Simulation summary

crystal & symmetry & system & method & remark & result \\
\hline
hexagonal Au$_6$Ba$_2$Sr & P6/mmm, #191 & (10-10) facet, thickness t = 21.4 Å & PBEsol & - & specific surface energy 0.8 J m⁻² \\
tetragonal LaP$_2$Rh$_2$ & I4/mmm, #139 & (100) facet, thickness t = 4.1 Å & HSE06 & - & electron work function 3.9 eV \\
PbTe2 & Pnnm & (001) surface, 11.8 Å film & TASK & - & E$_{vac}$ − E$_{CBM}$ 3.8 eV \\
hexagonal Co$_6$Ir & P-6m2, #187 & - & r²SCAN & doubtful: it includes the strain energy of another functional's geometry & formation energy 0.1 eV per atom \\
tetragonal Co$_4$Pt$_3$ & I4/mmm, #139 & (100) facet, thickness t = 4.0 Å & PBEsol & - & specific surface energy 2.5 J m⁻² \\
trigonal Pt$_2$Se$_{10}$Ta$_2$Zr & P-3m1, #164 & - & r2SCAN+D3(BJ) & - & electronic DOS in a window of about ±0.4 eV centered on the Fermi energy 0.277 states/eV per atom \\
rhombohedral BaF$_6$Mo & R-3m, #166 & (11-20) facet, thickness t = 7.5 Å & r2SCAN+D3(BJ)-ATM & - & specific surface energy 0.2 J m⁻² \\
orthorhombic Al$_6$CoCu & Pmmm, #47 & neutral Cu-on-Co antisite defect, 32-atom supercell, elemental reference states & WC & doubtful: it includes the strain energy of another functional's geometry & ΔE$_f$ 0.7 eV \\
hexagonal CaO$_3$Pd & P6$_3$22, #182 & - & optB88-vdW & doubtful & hole conductivity effective mass (directional harmonic mean) 2.994 m0 \\
monoclinic NbTe$_4$W & Cm, #8 & sheet, 1L nanosheet & rev-vdW-DF2 & - & electronic DOS in a window of about ±0.2 eV centered on the Fermi energy 0.712 states/eV per atom \\
tetragonal GeRhRuTa & I-4m2, #119 & - & HSE12s+SOC & - & calculated band gap 0.0 eV \\
orthorhombic Co$_5$Cu$_7$ & Cmmm, #65 & - & PBEsol+DMFT & - & max. long-lived d moment (PM state) 1.118 Bohr magnetons; maximum instantaneous local moment of a d shell 1.668 Bohr magnetons; quasi-particle mass in units of the bare band mass 3.080 \\
tetragonal CNiPtY$_2$ & P4/mmm, #123 & Mn substituting for Ni, 1 of 6 replaced & PBEsol & - & substitutional energy 0.4 eV \\
rhombohedral Al$_2$C$_3$Ti$_5$ & R-3m, #166 & - & optPBE-vdW & - & electronic DOS in a window of about ±0.4 eV centered on the Fermi energy 0.368 states/eV per atom \\
Rh2O3(II)-type gallium sesquioxide & - & (010) facet, thickness t = 5.0 Å & HSEsol & doubtful: it includes the strain energy of another functional's geometry & specific surface energy 1.6 J m⁻² \\
monoclinic AuSbSrTe$_3$ & P2$_1$/m, #11 & (010) facet, thickness t = 8.8 Å & mTASK & - & calculated band gap 1.5 eV \\
tetragonal Hf$_4$MoPd$_3$ & P4/mmm, #123 & - & PBEsol & - & lowest optical phonon frequency at Γ (imaginary shown as negative) 47.83 cm-1 \\
B2 PdCu & Pm-3m & - & vdW-DF3-opt1 & - & electronic DOS in a window of about ±0.4 eV centered on the Fermi energy 1.142 states/eV per atom \\
CdHg4SSe4 & I-4m2 & - & Stillinger-Weber (force field) & - & bulk elastic modulus 55 GPa \\
orthorhombic Ge$_3$Si & Cmcm, #63 & neutral Cu interstitial, 32-atom simulation cell, Ge-rich chemical potentials & GAM & doubtful: it includes the strain energy of another functional's geometry & ΔE$_f$ 1.7 eV \\
hexagonal Fe$_3$RuTa$_2$ & P6$_3$/mmc, #194 & - & HSE06 & doubtful: it includes the strain energy of another functional's geometry & formation energy -0.1 eV per atom \\
trigonal As$_2$Sn$_2$Te$_5$ & P-3m1, #164 & - & LAK & - & calculated HOMO-LUMO gap 0.131 eV \\
tetragonal Ge$_3$LaRu & I4mm, #107 & (100) facet, thickness t = 8.8 Å & r²SCAN & - & electronic DOS in a window of about ±0.2 eV centered on the Fermi energy 0.465 states/eV per atom \\
ZnSnSiO5 & Amm2 & neutral Zn-on-Sn antisite, 48-atom cell & DD-RSH-CAM & - & total spin moment m$_s$ of the cell 2 Bohr magnetons; maximum spin magnetic moment on a single atom 0.644 Bohr magnetons \\